Simulation summary

According to AMSET without the carriers' screening of phonons (r2SCAN's bands fitted to HSE06's, with spin-orbit coupling), NaGaTe3 (No. 62) (temperature: 600, bands: hse06, carriers: electrons, doping: 19) has a Seebeck coefficient with 10¹⁹ electrons per cm³ at 600 K by AMSET of -358 μV/K, a peak power factor with electrons at 600 K by AMSET of 8.4 μW/(cm K²), a peak power factor with electrons at 600 K by AMSET along the best axis of 18.1 μW/(cm K²), a ratio of the best axis's peak power factor with electrons at 600 K by AMSET to the worst axis's at that doping of 19.9 and a peak figure of merit with electrons at 600 K for an assumed lattice of 0.40.

At the AMSET without the carriers' screening of phonons (r2SCAN's bands fitted to HSE06's, with spin-orbit coupling) level, Ag2CuTaTe4 (P-42m) (temperature: 600, bands: hse06, carriers: electrons, doping: 19) shows a Seebeck coefficient with 10¹⁹ electrons per cm³ at 600 K by AMSET of -500 μV/K, a peak power factor with electrons at 600 K by AMSET of 17.2 μW/(cm K²), a peak power factor with electrons at 600 K by AMSET along the best axis of 22.5 μW/(cm K²), a ratio of the best axis's peak power factor with electrons at 600 K by AMSET to the worst axis's at that doping of 1.5 and a peak figure of merit with electrons at 600 K for an assumed lattice of 0.75.

According to AMSET without the carriers' screening of phonons (r2SCAN's bands fitted to HSE06's, with spin-orbit coupling), CdGa4Sb4Se (No. 160) has a Seebeck coefficient with 10¹⁹ electrons per cm³ at 600 K by AMSET of -184 μV/K and a rate at which polar phonons scatter electrons in the pure crystal at 600 K of 12.1 per ps.

At the AMSET without the carriers' screening of phonons (r2SCAN's bands fitted to HSE06's, with spin-orbit coupling) level, stannite Cu2CdSiTe4 shows a Seebeck coefficient with 10¹⁹ electrons per cm³ at 600 K by AMSET of -286 μV/K and a rate at which polar phonons scatter electrons in the pure crystal at 600 K of 31.6 per ps.

At the AMSET without the carriers' screening of phonons (r2SCAN's bands fitted to HSE06's, with spin-orbit coupling) level, CuGaSnTe4 (No. 82) (temperature: 600, bands: hse06, carriers: electrons, doping: 19) shows a Seebeck coefficient with 10¹⁹ electrons per cm³ at 600 K by AMSET of -336 μV/K, a peak power factor with electrons at 600 K by AMSET of 22.2 μW/(cm K²), a peak power factor with electrons at 600 K by AMSET along the best axis of 28.2 μW/(cm K²), a ratio of the best axis's peak power factor with electrons at 600 K by AMSET to the worst axis's at that doping of 2.7 and a peak figure of merit with electrons at 600 K for an assumed lattice of 0.77.

At the AMSET without the carriers' screening of phonons (r2SCAN's bands fitted to HSE06's, with spin-orbit coupling) level, silicon telluride (Si2Te3) (No. 1) (temperature: 600, bands: hse06, carriers: electrons, doping: 19) shows a Seebeck coefficient with 10¹⁹ electrons per cm³ at 600 K by AMSET of -488 μV/K, a peak power factor with electrons at 600 K by AMSET of 3.9 μW/(cm K²), a peak power factor with electrons at 600 K by AMSET along the best axis of 5.7 μW/(cm K²), a ratio of the best axis's peak power factor with electrons at 600 K by AMSET to the worst axis's at that doping of 2.5 and a peak figure of merit with electrons at 600 K for an assumed lattice of 0.22.

According to AMSET without the carriers' screening of phonons (r2SCAN's bands fitted to HSE06's, with spin-orbit coupling), HgCd3Sb3As2P3 (No. 1) has a Seebeck coefficient with 10¹⁹ electrons per cm³ at 600 K by AMSET of -285 μV/K and a rate at which polar phonons scatter electrons in the pure crystal at 600 K of 59.5 per ps.

At the AMSET without the carriers' screening of phonons (r2SCAN's bands fitted to HSE06's, with spin-orbit coupling) level, SbSe (P21/m) (temperature: 600, bands: hse06, carriers: electrons, doping: 19) shows a Seebeck coefficient with 10¹⁹ electrons per cm³ at 600 K by AMSET of -313 μV/K, a peak power factor with electrons at 600 K by AMSET of 21.0 μW/(cm K²), a peak power factor with electrons at 600 K by AMSET along the best axis of 52.3 μW/(cm K²), a ratio of the best axis's peak power factor with electrons at 600 K by AMSET to the worst axis's at that doping of 13.0 and a peak figure of merit with electrons at 600 K for an assumed lattice of 0.56.

According to AMSET without the carriers' screening of phonons (r2SCAN's bands fitted to HSE06's, with spin-orbit coupling), NaLiAg6Ni2Pd2O12 (R3) (temperature: 600, bands: hse06, carriers: electrons, doping: 19) has a Seebeck coefficient with 10¹⁹ electrons per cm³ at 600 K by AMSET of -507 μV/K, a peak power factor with electrons at 600 K by AMSET of 41.8 μW/(cm K²), a peak power factor with electrons at 600 K by AMSET along the best axis of 57.4 μW/(cm K²), a ratio of the best axis's peak power factor with electrons at 600 K by AMSET to the worst axis's at that doping of 5.3 and a peak figure of merit with electrons at 600 K for an assumed lattice of 1.40.

At the AMSET without the carriers' screening of phonons (r2SCAN's bands fitted to HSE06's, with spin-orbit coupling) level, Au3TaTe4 (P-43m) (temperature: 600, bands: hse06, carriers: electrons, doping: 19) shows a Seebeck coefficient with 10¹⁹ electrons per cm³ at 600 K by AMSET of -603 μV/K, a peak power factor with electrons at 600 K by AMSET of 25.6 μW/(cm K²), a peak power factor with electrons at 600 K by AMSET along the best axis of 25.6 μW/(cm K²), a ratio of the best axis's peak power factor with electrons at 600 K by AMSET to the worst axis's at that doping of 1.0 and a peak figure of merit with electrons at 600 K for an assumed lattice of 1.10.

According to AMSET without the carriers' screening of phonons (r2SCAN's bands fitted to HSE06's, with spin-orbit coupling), CuGaGeTe4 (I-4) (temperature: 600, bands: hse06, carriers: electrons, doping: 19) has a Seebeck coefficient with 10¹⁹ electrons per cm³ at 600 K by AMSET of -336 μV/K, a peak power factor with electrons at 600 K by AMSET of 19.8 μW/(cm K²), a peak power factor with electrons at 600 K by AMSET along the best axis of 22.8 μW/(cm K²), a ratio of the best axis's peak power factor with electrons at 600 K by AMSET to the worst axis's at that doping of 1.7 and a peak figure of merit with electrons at 600 K for an assumed lattice of 0.74.

At the AMSET without the carriers' screening of phonons (r2SCAN's bands fitted to HSE06's, with spin-orbit coupling) level, CaZn2As2 (P-3m1) (temperature: 600, bands: hse06, carriers: electrons, doping: 19) shows a Seebeck coefficient with 10¹⁹ electrons per cm³ at 600 K by AMSET of -387 μV/K, a peak power factor with electrons at 600 K by AMSET of 36.6 μW/(cm K²), a peak power factor with electrons at 600 K by AMSET along the best axis of 51.7 μW/(cm K²), a ratio of the best axis's peak power factor with electrons at 600 K by AMSET to the worst axis's at that doping of 8.0 and a peak figure of merit with electrons at 600 K for an assumed lattice of 1.14.

At the AMSET without the carriers' screening of phonons (r2SCAN's bands fitted to HSE06's, with spin-orbit coupling) level, Ba2ZnN2 (No. 139) (temperature: 600, bands: hse06, carriers: electrons, doping: 19) shows a Seebeck coefficient with 10¹⁹ electrons per cm³ at 600 K by AMSET of -397 μV/K, a peak power factor with electrons at 600 K by AMSET of 6.6 μW/(cm K²), a peak power factor with electrons at 600 K by AMSET along the best axis of 11.5 μW/(cm K²), a ratio of the best axis's peak power factor with electrons at 600 K by AMSET to the worst axis's at that doping of 2.8 and a peak figure of merit with electrons at 600 K for an assumed lattice of 0.28.

According to AMSET without the carriers' screening of phonons (r2SCAN's bands fitted to HSE06's, with spin-orbit coupling), Na4Sn2Sb2IBr (No. 160) (temperature: 600, bands: hse06, carriers: electrons, doping: 19) has a Seebeck coefficient with 10¹⁹ electrons per cm³ at 600 K by AMSET of -392 μV/K, a peak power factor with electrons at 600 K by AMSET of 25.7 μW/(cm K²), a peak power factor with electrons at 600 K by AMSET along the best axis of 38.2 μW/(cm K²), a ratio of the best axis's peak power factor with electrons at 600 K by AMSET to the worst axis's at that doping of 26.5 and a peak figure of merit with electrons at 600 K for an assumed lattice of 0.84.

At the AMSET without the carriers' screening of phonons (r2SCAN's bands fitted to HSE06's, with spin-orbit coupling) level, bismuth telluroiodide (BiTeI) (No. 166) (temperature: 600, bands: hse06, carriers: electrons, doping: 19) shows a Seebeck coefficient with 10¹⁹ electrons per cm³ at 600 K by AMSET of -289 μV/K, a peak power factor with electrons at 600 K by AMSET of 5.4 μW/(cm K²), a peak power factor with electrons at 600 K by AMSET along the best axis of 8.1 μW/(cm K²), a ratio of the best axis's peak power factor with electrons at 600 K by AMSET to the worst axis's at that doping of 941.9 and a peak figure of merit with electrons at 600 K for an assumed lattice of 0.26.

According to AMSET without the carriers' screening of phonons (r2SCAN's bands fitted to HSE06's, with spin-orbit coupling), Li2CdCl4 (No. 91) (temperature: 600, bands: hse06, carriers: electrons, doping: 19) has a Seebeck coefficient with 10¹⁹ electrons per cm³ at 600 K by AMSET of -296 μV/K.

At the AMSET without the carriers' screening of phonons (r2SCAN's bands fitted to HSE06's, with spin-orbit coupling) level, Se2S (No. 5) (temperature: 600, bands: hse06, carriers: electrons, doping: 19) shows a Seebeck coefficient with 10¹⁹ electrons per cm³ at 600 K by AMSET of -399 μV/K, a peak power factor with electrons at 600 K by AMSET of 11.5 μW/(cm K²), a peak power factor with electrons at 600 K by AMSET along the best axis of 19.0 μW/(cm K²), a ratio of the best axis's peak power factor with electrons at 600 K by AMSET to the worst axis's at that doping of 3.5 and a peak figure of merit with electrons at 600 K for an assumed lattice of 0.54.

At the AMSET without the carriers' screening of phonons (r2SCAN's bands fitted to HSE06's, with spin-orbit coupling) level, GeSiTe3 (No. 147) (temperature: 600, bands: hse06, carriers: electrons, doping: 19) shows a Seebeck coefficient with 10¹⁹ electrons per cm³ at 600 K by AMSET of -334 μV/K, a peak power factor with electrons at 600 K by AMSET of 28.3 μW/(cm K²), a peak power factor with electrons at 600 K by AMSET along the best axis of 31.0 μW/(cm K²), a ratio of the best axis's peak power factor with electrons at 600 K by AMSET to the worst axis's at that doping of 1.4 and a peak figure of merit with electrons at 600 K for an assumed lattice of 0.99.

At the AMSET without the carriers' screening of phonons (r2SCAN's bands fitted to HSE06's, with spin-orbit coupling) level, Ag2InAlTe4 (No. 82) shows a Seebeck coefficient with 10¹⁹ electrons per cm³ at 600 K by AMSET of -148 μV/K, a rate at which polar phonons scatter electrons in the pure crystal at 600 K of 37.5 per ps, a share of polar phonons in the pure crystal's scattering of electrons at 600 K of 92 % and a conductivity with 10¹⁹ electrons per cm³ at 600 K by AMSET of 273 S/cm.

According to AMSET without the carriers' screening of phonons (r2SCAN's bands fitted to HSE06's, with spin-orbit coupling), strontium nickelate (SrNiO3) (No. 12) (temperature: 600, bands: hse06, carriers: electrons, doping: 19) has a Seebeck coefficient with 10¹⁹ electrons per cm³ at 600 K by AMSET of -522 μV/K, a peak power factor with electrons at 600 K by AMSET of 3.9 μW/(cm K²), a peak power factor with electrons at 600 K by AMSET along the best axis of 5.9 μW/(cm K²), a ratio of the best axis's peak power factor with electrons at 600 K by AMSET to the worst axis's at that doping of 7.1 and a peak figure of merit with electrons at 600 K for an assumed lattice of 0.22.

At the AMSET without the carriers' screening of phonons (r2SCAN's bands fitted to HSE06's, with spin-orbit coupling) level, MgCdSb4 (C2) shows a Seebeck coefficient with 10¹⁹ electrons per cm³ at 600 K by AMSET of -227 μV/K, a rate at which polar phonons scatter electrons in the pure crystal at 600 K of 37.1 per ps, a share of polar phonons in the pure crystal's scattering of electrons at 600 K of 88 % and a conductivity with 10¹⁹ electrons per cm³ at 600 K by AMSET of 239 S/cm.

According to AMSET without the carriers' screening of phonons (r2SCAN's bands fitted to HSE06's, with spin-orbit coupling), antimony telluride (Sb2Te3) (No. 12) has a Seebeck coefficient with 10¹⁹ electrons per cm³ at 600 K by AMSET of -314 μV/K, a rate at which polar phonons scatter electrons in the pure crystal at 600 K of 59.4 per ps, a share of polar phonons in the pure crystal's scattering of electrons at 600 K of 90 % and a conductivity with 10¹⁹ electrons per cm³ at 600 K by AMSET of 181 S/cm.

According to AMSET without the carriers' screening of phonons (r2SCAN's bands fitted to HSE06's, with spin-orbit coupling), CsInSb2As2 (No. 5) (temperature: 600, bands: hse06, carriers: electrons, doping: 19) has a Seebeck coefficient with 10¹⁹ electrons per cm³ at 600 K by AMSET of -361 μV/K, a peak power factor with electrons at 600 K by AMSET of 20.3 μW/(cm K²), a peak power factor with electrons at 600 K by AMSET along the best axis of 28.2 μW/(cm K²), a ratio of the best axis's peak power factor with electrons at 600 K by AMSET to the worst axis's at that doping of 1.8 and a peak figure of merit with electrons at 600 K for an assumed lattice of 0.63.